Simulation summary

gaseous MoO(NMe2)2, name: bis(dimethylamido)oxomolybdenum by ωB97M-V//ωB97X-D3(BJ) -> multiplicity of the electronic ground state 1
Cu (space group Fm-3m), pair of substitutional Si and Cl atoms on the Cu sublattice, supercell of 108 sites, pair distance 3.75 Å, ideal sites 3.57 Å apart, 4 shared host neighbours by r2SCAN -> minimum Cl-Cu distance 2.50 Å, displacement of Cl from the ideal lattice site 0.19 Å
clean (101) facet of anatase-phase TiO2, ordered monolayer of the sulfonic acid C4H10O3S (R-SO3H → RSO3* + H*, R = butyl, H* on a surface anion), molecular coverage 2.58 nm⁻², 1 per periodic cell by optB88-vdW on rev-vdW-DF2 geometries (remark: this kind of calculation missed its lab check; such changes were mostly too negative) -> work function change upon coating (vacuum level shift, no band bending) -0.18 eV
gaseous OsOF, name: fluorooxoosmium by binary-encounter-Bethe (BEB) theory on Hartree-Fock orbitals with an ωB97M-V threshold (remark: not checked against measurements; its ionization threshold is unsure; Hartree-Fock's electronic state may differ from DFT's) -> total electron ionization cross section at 10 eV 0.0294 Å², total electron ionization cross section at 12 eV 0.236 Å², total electron ionization cross section at 15 eV 0.838 Å², total electron ionization cross section at 20 eV 2.13 Å², total electron ionization cross section at 30 eV 4.31 Å², total electron ionization cross section at 50 eV 6.26 Å²
amorphous Si3N4 with 4.3 NH2 and 4.3 NH per nm², reaction [C4H10N]H* + HfCp(NMe2)3 → [C4H10N]Hf(C5H5)(NMe2)2* + HNMe2 (HfCp(NMe2)3 = (cyclopentadienyl)tris(dimethylamido)hafnium) at a full inhibitor layer of butylamine (bound by BuNH2 → C4H11N*; 1.7 per nm²), 1.16 nm² cell by ωB97M-V//r2SCAN+rVV10 (remark: not checked against measurements; a product has no bond to the surface, and might desorb; its edge-sharing tetrahedra may be unusually reactive; one patch of a glass that a learned potential made; other bonds change too; the slab has a lower form) -> ΔE_rxn (separated reactants → adsorbed products) -0.96 eV, reaction energy between isolated reactants and isolated products -0.47 eV
ZrRu3C (space group Pm-3m), r2SCAN structure by r2SCAN + spin-orbit coupling + Boltzmann transport with a constant mean free path (remark: the same calculation in r2SCAN missed its lab check; the mean Hall coefficient's sign depends on the scattering that is assumed) -> low-field ordinary Hall constant at 295 K (positive if hole-like) -0.257 ×10⁻¹⁰ m³/C
gas-phase dissociative ionization e⁻ + SnH2Et → SnHEt⁺ + H + 2 e⁻ by B2GP-PLYP-D3(BJ)//ωB97X-D3(BJ) (remark: not checked against measurements) -> minimum energy thermochemically required for the reaction at 0 K 9.76 eV
gaseous (tert-butylimido)tris(dimethylamido)tantalum (Ta(NtBu)(NMe2)3), Ta atom (bonded to 4 N), isolated molecule by r2SCAN ΔSCF on r2SCAN+rVV10 geometries (remark: its lab check passed, but lacked some of these elements; less sure for a transition metal in a compound) -> Ta 4f7/2 core-level shift with respect to Ta bound to 5 Cl atoms in gaseous TaCl5 -4.83 eV, initial-state contribution to the Ta 4f7/2 core-level shift relative to Ta bonded to 5 Cl in gas-phase TaCl5 -4.66 eV, final-state component ΔE_final of the Ta 4f7/2 shift from Ta bonded to 5 Cl in TaCl5 gas -0.17 eV
a-Si2N2O with NH2, OH and NH surface densities of 1.7, 3.4 and 3.4 nm⁻², reaction O-H* + SiH4 → O-SiH3* + H2, in-plane cell area 1.18 nm², pressure of the gas 10 Pa by transition-state theory on HSE06-D3(BJ)//r2SCAN+rVV10 (remark: r2SCAN+rVV10 missed its lab check on sticking probabilities; its edge-sharing tetrahedra may be unusually reactive; one patch of a glass that a learned potential made; the slab has a lower form) -> log10 of net reaction events per site per second at 150 °C, disregarding competing reactions -10.4, log10 of net reaction events per site per second at 250 °C, disregarding competing reactions -8.1, log10 of net reaction events per site per second at 350 °C, disregarding competing reactions -6.5, log10 of net reaction events per site per second at 450 °C, disregarding competing reactions -5.4
the gas-phase dissociative ionization e⁻ + GeH2(NMe2) → GeH(NMe2)⁺ + H + 2 e⁻ by PBE0-D3(BJ)//ωB97X-D3(BJ) (remark: not checked against measurements) -> minimum energy thermochemically required for the reaction at 0 K 9.93 eV
clean TiN(100), reaction CH3S* → CH3* + S* at a full inhibitor layer of methanethiol (bound by MeSH → CH3S* + ½ H2; 6.2 per nm²), supercell area of 1.78 nm² by r2SCAN+rVV10 (remark: this method missed its lab check on layers' densities and losses; the products may lie far above their lowest places) -> reaction energy ΔE, products in the adsorbed state 0.93 eV
the gas-phase dissociative ionization e⁻ + PH2(OH) → PH(OH)⁺ + H + 2 e⁻ by CCSD(T)//ωB97X-D3(BJ) (remark: not checked against measurements) -> minimum energy thermochemically required for the reaction at 0 K 11.54 eV
F-adsorbed Mo(100) (θ = 5.1 F/nm², initially adsorbate-free surface), cell area 0.79 nm² by r2SCAN+rVV10 (remark: r2SCAN+rVV10's magnetism here may be an artefact) -> number of back bonds broken in the simulation cell 0.0
Si nitride Si-N bond cleavage by OH⁻ (Si(NH2)3-NHSiH3 cluster, aqueous phase), 3 added explicit waters, c(etchant) = 1 mol/L, along the associative path by DLPNO-CCSD(T)/CBS//B3LYP-D4 plus ωB97M-V/SMD solvation (remark: this method missed its lab check; the change with temperature is unreliable; ωB97M-V's Si-N barriers are far below those from measured etch rates) -> per-bond log10 TST rate (rate in s⁻¹) for 1 M etchant at T = 80 °C 0.8
the reaction SiHOC(CH3)(CHC(CH3)(O))* → SiOC(CH3)(CHC(CH3)(O))* + H* on Ru(0001) by harmonic transition-state theory on rev-vdW-DF2 (remark: this method missed its lab check on barriers) -> log₁₀ of the forward rate constant k_f (s⁻¹) at 200 °C 11.8, log₁₀ of the forward rate constant k_f (s⁻¹) at 300 °C 12.1, log₁₀ of the forward rate constant k_f (s⁻¹) at 400 °C 12.3, log₁₀(k_−1/s⁻¹), reverse step, per site with θ = 1 for each reacting adsorbate, T = 300 °C 10.2
a-InGaZnO (In:Ga:Zn = 1:3:6), O atom (bonded to 1 In, 1 Ga and 2 Zn; to 1 In, 1 Ga and 1 Zn without the defect; 3.45 Å from the defect) at interstitial H (charge +1; as a hydroxyl; nearest metals Zn at 2.5 Å, Zn at 2.5 Å, Zn at 2.5 Å, In at 2.6 Å and Zn at 3.1 Å) by LAK on r2SCAN geometries (remark: such values missed their lab check; a learned potential made the glass) -> ¹⁷O quadrupolar coupling constant C_Q 3.66 MHz
Ba5 Sn3 (space group I4/mcm), DFT-r2SCAN optimised crystal structure by PBEsol + Boltzmann transport with a constant mean free path (remark: the same calculation in r2SCAN missed its lab check; so anisotropic that a polycrystal's value can lie far from the mean) -> normal Hall coefficient at 295 K (low field along a, negative for n-type conduction) -69.9 ×10⁻¹⁰ m³/C, ordinary weak-field Hall coefficient at 295 K with the field along the c axis (negative for electron-like carriers) 65.3 ×10⁻¹⁰ m³/C, orientationally averaged weak-field ordinary Hall coefficient at 295 K -24.8 ×10⁻¹⁰ m³/C
near-interfacial nitrogen vacancy in the Si2N2O/Si(001) system, 0.2 Å into the Si from interface 1, total charge +1, reaction: the N vacancy + H2 → 2 H on its cations by HISS + transition-state theory with a kT/h prefactor (remark: one path at one site in one model; not checked against measurements) -> log10 k_f (k_f in s⁻¹, ZPE-corrected) at 125 °C -1.0, log10 k_f (k_f in s⁻¹, ZPE-corrected) at 400 °C 4.9, zero-point-corrected log10 of the reverse reaction rate in s⁻¹ at 125 °C -21.5, zero-point-corrected log10 of the reverse reaction rate in s⁻¹ at 400 °C -7.2
freestanding HfO2 membrane with (001) faces and 4 cation layers, derived from the polar oIII polymorph (Pca2_1), [001] polar axis, 1×2 in-plane cell, O²⁻ excess on the positive side and deficit on the negative side of 1 each per 52 Å² cell, sides defined by the as-cut polarization by r2SCAN+rVV10 (remark: not checked against measurements; the film left that phase as it relaxed, and what it became depends on the search) -> effective coordination number in cation layer 1, counted from the positively polarized surface 4.7, effective coordination number in cation layer 2, counted from the positively polarized surface 6.5, effective coordination number in cation layer 3, counted from the positively polarized surface 6.5, effective coordination number in cation layer 4, counted from the positively polarized surface 4.9
wurtzite ZnO containing 16.7 at.% magnesium relative to total cations, stress-free, single Zn40Mg8O48 special quasirandom structure, lowest-barrier path found without constraints for polarization reversal in 48 formula units by PBEsol (remark: not checked against measurements) -> energy barrier for polarization reversal 56.0 meV per formula unit
alpha-quartz SiO2 (space group P3221), (Ga_Si + H_i) complex, charge -1, spin 1/2, about C1 symmetry, nucleus: Si with 4 O at 1.57 to 1.63 Å, 3.23 Å from the atom with the most spin by r2SCAN on HSE06 geometries (remark: this charge is never the stable one; the isotropic part lacks core polarization) -> ²⁹Si isotropic hyperfine coupling constant -15.7 MHz, ²⁹Si anisotropic hyperfine parameter b (with A∥ = a + 2b) -1.39 MHz
clean Si(100) surface with the p(2×2) buckled-dimer reconstruction, one impact of a neutral 15 eV Ar atom, 0° off normal, aimed 0.1 Å from the uppermost Si, initial line of flight 0.10 Å from top Si and 1.82 Å from Si at depth 1.4 Å, T_sub = 0 K, depth w.r.t. the uppermost host atom (+ below, − above) by r2SCAN molecular dynamics (remark: one trajectory, not a mean) -> potential energy gain after 74.3 fs 7.22 eV, potential energy gain after 114.9 fs 11.06 eV, potential energy gain after 198.9 fs 9.78 eV, potential energy gain after 267.9 fs 9.20 eV, potential energy gain after 366.9 fs 8.60 eV, potential energy gain after 432.9 fs 6.01 eV
reaction W((CH3)3CN)2(N(CH3)2)2* → W((CH3)3CN)(N(CH3)2)2* + (CH3)3CN* on Si-terminated tetragonal WSi2(112) by optB88-vdW//rev-vdW-DF2 (remark: the same calculation in rev-vdW-DF2 missed its lab check) -> activation barrier relative to the adsorbed reactant 1.81 eV, apparent activation barrier, referenced to the gas-phase reactant -1.10 eV
InF3(01-12), top In atom (originally bonded to 6 F) carrying 3 H (the surface has 3 F fewer), 1.17 nm² cell by r2SCAN+rVV10 (remark: a state may be metastable) -> net Bader charge on the In atom 1.70 e, overall QTAIM (Bader) charge of the ligands -1.02 e, outward shift of the In atom 0.36 Å, shortest In–surface bond length 2.09 Å, remaining back-bond count of the In atom to the surface 3